DFT results

When the Al-O pair (Al_Zn–O_i) in InGaZnO4 in P2/m (Ga and Zn ordered in rows, charge -1, C1 symmetry, local vibrational mode: the 3rd highest of 5 found about its light atoms, mostly of atoms other than the defect's O and Al) is calculated with r²SCAN (remark: its lab check passed, but had no case like this; further local modes may be missing), the isotope shift of the harmonic wavenumber (¹⁸O in place of ¹⁶O at the defect's O) is -1.4 cm-1.

We ran r²SCAN on Sb on Si's site next to interstitial N in diamond cubic Si in Fd-3m (charge +1, Cs symmetry, local vibrational mode: the 2nd highest of 2) and found that its isotope shift of the harmonic wavenumber (¹⁵N in place of ¹⁴N at the defect's N) is -19.7 cm-1.

When In on Hf's site next to N on O's site in monoclinic HfO2 in P21/c (charge +3, at a 3-fold site of O, C1 symmetry, local vibrational mode: the 2nd highest of 2, an asymmetric O-N-O stretch) is calculated with r²SCAN (remark: its lab check passed, but had no case like this), the isotope shift of the harmonic wavenumber (¹⁵N in place of ¹⁴N at the defect's N) is -18.4 cm-1.

When the C-N pair (C_i–N_i) in 4H-SiC (4H polytype, charge -1, C1 symmetry, local vibrational mode: the 4th highest of 7) is calculated with r²SCAN (remark: may lie within the host's longitudinal optical band), the isotope shift of the harmonic wavenumber (¹³C in place of ¹²C at the defect's C) is -5.0 cm-1 and the isotope shift of the harmonic wavenumber (¹³C in place of ¹²C at a nearby C) is -11.8 cm-1.

We ran r²SCAN on Si on Ga's site next to interstitial H in wurtzite GaN in P63mc (charge 0, Cs symmetry, local vibrational mode: the 4th highest of 11) (remark: may lie within the host's longitudinal optical band) and found that its isotope shift of the harmonic wavenumber (³⁰Si in place of ²⁸Si at the defect's Si) is -4.9 cm-1 and its isotope shift of the harmonic wavenumber (¹⁵N in place of ¹⁴N at an N 1.82 Å from the defect's Si) is -5.7 cm-1.